First-principles data

## LaAuO3 (Pbcm, no. 57)
r2SCAN results
mean on-site interatomic force constant (IFC) for La: 164 N/m
mean on-site interatomic force constant (IFC) for Au: 473 N/m
mean on-site interatomic force constant (IFC) for O: 188 N/m

## rock-salt LuBi (Fm-3m)
r²SCAN+rVV10 results
mean on-site interatomic force constant (IFC) for Lu: 92 N/m
mean on-site interatomic force constant (IFC) for Bi: 112 N/m

## antiperovskite Mg3SbN
r2SCAN results
mean on-site interatomic force constant (IFC) for Mg: 98 N/m
mean on-site interatomic force constant (IFC) for Sb: 108 N/m
mean on-site interatomic force constant (IFC) for N: 159 N/m

## dehydroxylated pyrophyllite (Al2Si4O11) (P-1)
r²SCAN+rVV10 results
mean on-site interatomic force constant (IFC) for Al: 427 N/m
mean on-site interatomic force constant (IFC) for Si: 773 N/m
mean on-site interatomic force constant (IFC) for O: 391 N/m

## ordered AgGaSe0.5S1.5 (C2, no. 5)
r2SCAN results
mean on-site interatomic force constant (IFC) for Ag: 46 N/m
mean on-site interatomic force constant (IFC) for Ga: 169 N/m
mean on-site interatomic force constant (IFC) for Se: 138 N/m
mean on-site interatomic force constant (IFC) for S: 145 N/m

## zinc sulfide (P3m1, no. 156)
r2SCAN results
mean on-site interatomic force constant (IFC) for Zn: 113 N/m
mean on-site interatomic force constant (IFC) for S: 156 N/m

## MnMoF6 (P-1, no. 2)
r²SCAN+U results
mean on-site interatomic force constant (IFC) for Mn: 162 N/m
mean on-site interatomic force constant (IFC) for Mo: 588 N/m
mean on-site interatomic force constant (IFC) for F: 129 N/m

## Mg6Cu16Si7 (Fm-3m, no. 225)
r2SCAN results
mean on-site interatomic force constant (IFC) for Mg: 68 N/m
mean on-site interatomic force constant (IFC) for Cu: 101 N/m
mean on-site interatomic force constant (IFC) for Si: 150 N/m

## HgSbP (P3m1, no. 156)
r²SCAN+rVV10 results
mean on-site interatomic force constant (IFC) for Hg: 38 N/m
mean on-site interatomic force constant (IFC) for Sb: 96 N/m
mean on-site interatomic force constant (IFC) for P: 86 N/m

## gadolinium pyrosilicate (P21/c, no. 14)
r2SCAN results
mean on-site interatomic force constant (IFC) for Gd: 234 N/m
mean on-site interatomic force constant (IFC) for Si: 716 N/m
mean on-site interatomic force constant (IFC) for O: 291 N/m

## bismuth selenite (P21/c, no. 14)
r2SCAN results
mean on-site interatomic force constant (IFC) for Bi: 157 N/m
mean on-site interatomic force constant (IFC) for Se: 533 N/m
mean on-site interatomic force constant (IFC) for O: 206 N/m

## YZn3N3 (P63/mmc)
r2SCAN results
mean on-site interatomic force constant (IFC) for Y: 223 N/m
mean on-site interatomic force constant (IFC) for Zn: 138 N/m
mean on-site interatomic force constant (IFC) for N: 192 N/m